Calculated properties

compound	symmetry	system	method	remark	result
Ta2Al2Mg4SeN7	Cc, #9	middle one of the dopant pairs	DFT-r2SCAN	-	pair association energy (negative favors association) -0.612 eV
sphalerite zinc telluride	-	point defect Sc_{Zn}, substitution level 1/16	DFT-HSE06	doubtful: it includes the strain energy of another functional's geometry	energy of substitution 0.01 eV